{"formula": "CdCu2Se4Si", "sg": "No. 111", "xc": "r²SCAN", "shear modulus G [GPa]": 24, "tensile modulus [GPa]": 64}
{"formula": "Ag2AlBS4", "sg": "No. 82", "xc": "r2SCAN+rVV10", "shear modulus G [GPa]": 20, "tensile modulus [GPa]": 56}
{"formula": "barium dititanate", "sg": "No. 5", "xc": "r²SCAN", "shear modulus G [GPa]": 70, "tensile modulus [GPa]": 180}
{"formula": "Cu2GeSe4", "sg": "No. 121", "xc": "r2SCAN+rVV10", "shear modulus G [GPa]": 12, "tensile modulus [GPa]": 33}